L11 PdAg / r²SCAN+D3(BJ)-ATM+SOC / density of states within about 0.4 eV of the Fermi level 0.442 states/eV per atom
CaBiBS4 in C2/m, No. 12, 2D sheet, 1 layer / PET-OMat-S+D3(BJ) (machine-learned potential) / cleavage energy 0.4 J/m²
AgTl2I3 in R-3, Br substituting for I (1-fold site), 1 in 18 / HSE06 / substitution energy -0.2 eV
Sb2TaVO8 in Cm, No. 8 / r2SCAN / volume 13 Å³ per atom
YB4 in P4/mbm, (101) surface, 3.5 Å film / r2SCAN / work function 4.1 eV; vs expt.: YB4 (phase not stated): work function 3.45 eV (1890 K, effective work function, approximate, thermionic emission)
MgPt5Ag2 in C2/m, neutral O interstitial, 32-atom cell / PBEsol / density of states within about 0.4 eV of the Fermi level 0.640 states/eV per atom
TiNb4C4 (titanium niobium carbide) in I4/m, No. 87, (001) surface, 4.4 Å film / HSE06 / density of states within about 0.2 eV of the Fermi level 0.329 states/eV per atom
MgYSc2Zn4 intermetallic in R-3m, No. 166 / HSE12 / density of states within about 0.4 eV of the Fermi level 0.467 states/eV per atom
rock salt ZnO in Fm-3m, No. 225, phosphorus incorporated on the oxygen sublattice (PO), 1 in 27 / r²SCAN+D4 / substitution energy 6.2 eV
Ti3Co2Cu3 intermetallic in P-62m, No. 189 / PBEsol / density of states within about 0.2 eV of the Fermi level 0.672 states/eV per atom / shear modulus (Hill average) 69.29 GPa / Young's modulus (Hill average) 182.1 GPa / elastic constant C11 268.5 GPa / elastic constant C12 114.6 GPa / elastic constant C13 120.5 GPa
BeHg4Te5 (beryllium mercury telluride) in Cm, No. 8, (010) surface, 4.5 Å film / PET-MAD-S 1.6 (machine-learned potential) / surface energy 0.2 J/m²
TaWMo2 in Immm, (010) surface, 11.2 Å film / HSE06 / work function 4.7 eV
Ti2ZnSn in I4/mmm, (100) surface, 4.0 Å film / rev-vdW-DF2 / density of states within about 0.2 eV of the Fermi level 2.008 states/eV per atom
RbK3Na2As2 (rubidium potassium sodium arsenide) in P3m1, No. 156, (11-20) surface, 8.0 Å film / PBEsol (remark: doubtful) / work function 2.7 eV
Pb6STe5 in P-3m1, No. 164, (10-10) surface, 11.7 Å film / r2SCAN / ionization energy 4.8 eV
CsRbCd2Sb2 (cesium rubidium cadmium antimonide) in P4mm, No. 99 / MACE-MPA-0 (machine-learned potential) / elastic constant C44 7.17 GPa / Poisson's ratio (Hill average) 0.285 / longitudinal speed of sound in a polycrystal 2.374 km/s / transverse speed of sound in a polycrystal 1.302 km/s / elastic Debye temperature 129.4 K